Simulation summary

Compound, Space group, Functional, Remark, ΔHf [eV/atom]
Ru₃IrS₈, R3̄, HSE06, doubtful: it includes the strain energy of another functional's geometry, -0.7